r2SCAN predicts that Fe2Co5Al intermetallic (I4/mmm) has a ΔE_f of -0.23 eV per atom. r²SCAN+rVV10 gives the cesium lead rhodium oxide CsPb2RhO6 (P-31m) an average volume per atom of 19.9 Å^3/atom.